DFT results

Al2InN2As in P3m1, trigonal, with the lattice vectors of InAl2N2P by HSE → calculated band gap 0.00 eV
Zn3BeTeS3 in Imm2, orthorhombic, Cm-ordered, unlike-pair fraction 42% by rSCAN → directional harmonic mean hole mass ⟨1/mh*⟩⁻¹ 0.354 m_0, ΔE vs. R3m order 10.02 meV/atom